Simulation summary

## Ta$_{3}$VNi$_{2}$ in Fmm2
r2SCAN results
formation energy: -0.17 eV/atom